r2SCAN on HSE06 geometries gives iron at the hafnium position (FeHf) in ordered Hf0.5Zr0.5O2 [Pc] (polar orthorhombic phase, Hf and Zr in alternate (001) planes, charge +2, spin 2, about C1 symmetry, nucleus: O with 1 Fe at 1.85 Å, 2 Zr at 2.19 to 2.65 Å and 1 Hf at 2.35 Å, 1.85 Å from the atom with the most spin) (remark: a lower, rearranged state exists; the ground state is unsure; in a test radical the isotropic part was over 25% off the all-electron value) an isotropic ¹⁷O hyperfine coupling a of -4.19 MHz and an axial ¹⁷O hyperfine coupling b (A∥ = a + 2b) of 4.25 MHz.
r2SCAN+rVV10 predicts that a short-circuited W(110)/Hf0.5Zr0.5O2(001)/W(110) capacitor with a polar Pca2_1 film (8 cation planes thick, ordered alloy, bcc W strained to fit the film, abrupt single-domain model, polarization counted from cubic fluorite, with Al in place of all the outermost cations and 1/2 O removed for each outermost cation at its top interface, polarized toward the top interface, at the interface that the polarization points toward) (remark: not checked against measurements; the film reconstructed here) has a distance from the film's outermost cations to the electrode's first plane of 2.51 Å, a buckling of the electrode's first plane of 0.32 Å, a Bader charge of the nearer half of the electrode of -0.64 e/nm², a mean Bader charge of the film's outermost O of -1.41 e and a greatest height of the film's O beyond its outermost cations of 1.45 Å.
PBE0-D3(BJ)//ωB97X-D3(BJ) gives the gas-phase dissociative electron attachment e⁻ + Si(vinyl)Cl2 → Si(vinyl)Cl⁻ + Cl (remark: not checked against measurements) a thermochemical threshold energy at 0 K of 2.15 eV.
scalar-relativistic r2SCAN predicts that the copper–arsenic neutral-atom pair in isolation (energetically lowest electronic state obtained) has a highest occupied orbital energy (1.2 Å apart) of -5.51 eV, a highest occupied orbital energy (1.3 Å apart) of -5.70 eV, a highest occupied orbital energy (1.4 Å apart) of -5.84 eV, a highest occupied orbital energy (1.5 Å apart) of -5.74 eV, a highest occupied orbital energy (1.6 Å apart) of -5.63 eV and a highest occupied orbital energy (1.8 Å apart) of -5.50 eV.
HISS gives Cl-doped amorphous In-Ga-O (one Cl_O, In:Ga = 1:1) (threefold O site in the pristine host, with Ga at 1.83 Å and In at 2.09 and 2.10 Å) (remark: a learned potential made the glass; not checked against measurements; one site in one model; the ion has left its site, so it's more like an interstitial near a neutral vacancy) a transition level below conduction band (+1/-1) of -0.11 eV.
HISS predicts that a pair made of substitutional tin and hydrogen in an interstitial position (Sn_Ge–H_i) in Ge (M_tot = 1 μ_B at q = 0, M_tot = 0 μ_B at q = -1) (remark: one charge is never the lowest (negative U); such values missed their lab check) has a vertical emission energy if radiative (electron capture at charge 0) of 0.53 eV, a vertical photoionization energy (electron release from charge -1) of 0.79 eV, a vertical emission energy if radiative (hole capture at charge -1) of 0.27 eV and a vertical photoionization energy (hole release from charge 0) of 0.53 eV.
rev-vdW-DF2 predicts that the dissociation of adsorbed NH2N into adsorbed NHN and H on Rh(111) (remark: not checked against measurements) has a reaction energy (each species adsorbed separately) of 0.14 eV.
RPBE + harmonic transition-state theory on rescaled r2SCAN geometries and vibrations predicts that diffusion of interstitial fluorine in Ta2N [P-31m] (parallel to the (001) plane, where diffusion is fastest, p(F2) = 1 bar, dilute limit, compound formation neglected) (remark: not checked against measurements; reaching this path from the most stable site may cost more) has a log10 of the permeability in atoms/(m s) (100 °C) of 2.2, a log10 of the permeability in atoms/(m s) (400 °C) of 9.0 and a log10 of the permeability in atoms/(m s) (800 °C) of 12.3.
HSE06 on r2SCAN geometries predicts that an In atom (with a share of the trapped electrons; neighbours O at 2.10, 2.19, 2.32, 2.34 and 2.47 Å; nearest metal In at 2.84 Å; 2.22 Å from the defect) at an O vacancy (charge 0; the missing O was bonded to 4 In; nearest metals In at 2.1 Å, In at 2.2 Å, In at 2.6 Å, In at 2.7 Å and Zn at 3.3 Å) in amorphous indium zinc oxide with an atomic In:Zn ratio of 5:1 (remark: such values missed their lab check, which had only other elements; a learned potential made the glass; the structure isn't a minimum in HSE06) has a quadrupole coupling C_Q of ¹¹⁵In of -270 MHz and a field-gradient asymmetry η of 0.87.
LAK on r2SCAN geometries gives N-substituted Si3Ge (P-4m2, 6.25% of Ge atoms replaced, dopant density 7.5×10²⁰ cm⁻³) (ordered alloy, periodic array of neutral dopants, at the undoped r2SCAN lattice, site symmetry m, no spin-orbit coupling) (remark: not checked against measurements; another form is close in energy, and other methods may prefer it; other states lie between the host-like edges) a calculated change in the band gap on doping (between the host-like band edges) of 0.026 eV.
ωB97M-V//ωB97X-D3(BJ) predicts that the gas-phase abstraction Ru(C6H6)(chd) + H → Ru(cyclo[CH2CHCHCHCHCH])(C6H6) + H2 (chd: 1,3-cyclohexadiene) has a Eckart tunneling factor at the highest transition state (100 °C) of 2.4, a Eckart tunneling factor at the highest transition state (200 °C) of 1.7, a Eckart tunneling factor at the highest transition state (300 °C) of 1.5 and a Eckart tunneling factor at the highest transition state (400 °C) of 1.3.
r2SCAN+rVV10 predicts that the etch step (*O)3ZrF + HF(g) + H2O(g) → (*O)2ZrF2···*OH + H2O(g) (HF adding across the Zr-O back bond, with H2O as the proton's relay; Zr in place of the reacting Si atom) on SiO2(101) surface in the α-cristobalite phase with a silanol number of 4.9 OH/nm² (single silanols) (cell area 1.63 nm²) has a change in the cell's outward dipole (after the step, with any gaseous product gone, from the surface before the step) of -0.24 e Å.
HSE06-D3(BJ)//r2SCAN+rVV10 predicts that the reaction O-H* + RuCpEt(CO)2 → O-RuEt(CO)2* + CpH (RuCpEt(CO)2 = dicarbonyl(cyclopentadienyl)(ethyl)ruthenium) on OH-terminated amorphous TiO2 (4.1 OH nm⁻²) (surface cell area 1.46 nm²) (remark: r2SCAN+rVV10 missed its lab check on barriers; a higher saddle may lie on the way; one patch of a glass that a learned potential made) has an activation barrier (from the adsorbed state) of 1.45 eV and a transition-state energy (relative to the separated reactants) of 0.27 eV.
transition-state theory on rev-vdW-DF2//r2SCAN+rVV10 predicts that the reaction PCl3 → PCl2* + Cl* (opening one of the surface's Si-Si bonds) on Si(100)-2×1:Cl, with a single Cl on every dimer atom (1.18 nm² slab cell, gas phase at 10 Pa) (remark: this method missed its lab check on sticking probabilities; the product can fall back, so it assumes a further step that takes 1 s) has a log10 of the net rate per site in s⁻¹, ignoring competing reactions (150 °C) of -26.9, a log10 of the net rate per site in s⁻¹, ignoring competing reactions (250 °C) of -24.3, a log10 of the net rate per site in s⁻¹, ignoring competing reactions (350 °C) of -22.5 and a log10 of the net rate per site in s⁻¹, ignoring competing reactions (450 °C) of -21.2.
DLPNO-CCSD(T)/CBS//B3LYP-D4 plus ωB97M-V/SMD solvation gives OH⁻-mediated Si–N bond breaking in the Si(OH)3-NH2 cluster model of silicon nitride in water (4 added explicit waters, c(etchant) = 1 mol/L, along the associative path) (remark: this method missed its lab check; in ωB97M-V/SMD it lies below a neighboring minimum, so is no barrier from that side) a Gibbs energy of the third transition state relative to the separated reactants (H transfer, 25 °C) of 1.0 kJ/mol.
LDA predicts that a 4-layer stack of BN in Ab Bc Ca Ab stacking (bottom-up stacking notation, uppercase anions, clamped-ion calculation in an external out-of-plane field D/ε0 (up is positive), top-minus-bottom vacuum potential difference with the external ramp removed) (remark: not checked against measurements) has an electrostatic potential step at -2 V/nm of -1217.9 mV, an electrostatic potential step at -1 V/nm of -386.1 mV, an electrostatic potential step at -0.4 V/nm of 113.0 mV, an electrostatic potential step at 0 V/nm of 446.1 mV, an electrostatic potential step at 0.4 V/nm of 779.2 mV and an electrostatic potential step at 1 V/nm of 1279.2 mV.
PBEsol on rescaled r2SCAN geometries predicts that a freestanding 0.78-nm-thick (111)-oriented thin film of RuAl [Pm-3m] (9 atomic planes, Al termination on each side, ordered O adsorption on the top surface at 6.5 atoms nm⁻², [10-1] transport at 300 K) (remark: not checked against measurements) has a ballistic conductance per width of 4.40 G₀/nm, a ballistic conductance per cross-sectional area of 0.441 ×10¹⁵ S/m², a ratio to the bulk's ballistic conductance per area of 0.322, a ratio to the bulk's conductivity (at the same constant relaxation time) of 0.120 and a ratio to the clean film's ballistic conductance (along the same crystal direction) of 0.848.
r2SCAN+rVV10 gives HfO2 (polar orthorhombic Pca2₁) doped with Al on 6.25% of the cation sublattice and charge-balanced by vacancies on 1.56% of O sites ((111) film, -1% biaxial strain, Hf30Al2O63 SQS cell, single domain, axis 1 = long axis, axis 3 ∥ P (fluorite reference)) a clamped-ion piezoelectric constant e33 of 0.55 C/m², an internal-strain part of the piezoelectric constant e33 of -2.17 C/m² and a clamped-ion elastic constant C33 of 475 GPa.
PBEsol on rescaled r2SCAN geometries predicts that a free-standing 0.57 nm diameter [111] nanowire of Ir [Fm-3m] (12 atoms per repeat) (remark: functionals differ widely on its moments) has a largest atomic magnetic moment of 0.19 μB, a lowest atomic magnetic moment (negative if opposed to the largest) of -0.18 μB and a net sum of the atomic magnetic moments (per 12-atom cell) of 0.32 μB.
LDA gives tetragonal (P42/nmc) ZrO2 with Sc on 6.25% of the cation sites and compensating vacancies on 1.56% of the O sites (clamped to the polar phase's (001) plane at -2% biaxial strain, in its own lowest orientation, one quasi-random Zr30Sc2O63 cell) (remark: not checked against measurements) a shortest edge of the pseudocubic cell of 4.915 Å, a middle edge of the pseudocubic cell of 5.057 Å and a longest edge of the pseudocubic cell of 5.097 Å.
HSE06 ΔSCF on r2SCAN+rVV10 geometries gives an F atom (bonded to P of the surface) of reacted XeF2 (split into Xe (with no bond to the surface), F (on P) and F (on In)) on pristine InP (110) facet (areal coverage of 0.68 per square nanometer) (remark: its lab check passed, but had no case like this; other products may be lower) a core-level F 1s binding energy (from the vacuum level of the adsorbate-free surface, calibrated to one measured line) of 690.68 eV.
PBE0-D3(BJ) gives the gas-phase reaction SnMe3(SMe) → SnMe3 + SMe (remark: not checked against measurements) a bond dissociation enthalpy at 298 K of 293.6 kJ/mol and a reaction entropy at 298 K and 1 bar of 157 J/(mol K).
LAK predicts that Os3Sn7 [Im-3m] (geometry optimized at the r²SCAN level) has a ballistic conductance per area (across the (001) plane) of 0.304 ×10¹⁵ S/m², a ballistic conductance per area (across the (110) plane) of 0.306 ×10¹⁵ S/m² and a ballistic conductance per area (across the (111) plane) of 0.313 ×10¹⁵ S/m².
RPBE//r2SCAN+rVV10 predicts that the reaction Zn (adatom) + Ga (top layer) → Zn (top layer) + Ga (adatom) (an adatom's exchange into the top layer) on clean GaP(110) surface (1.25 nm² supercell) (remark: not checked against measurements) has a reaction energy of 0.15 eV and a reaction energy (to the product, at the best site found) of -0.22 eV.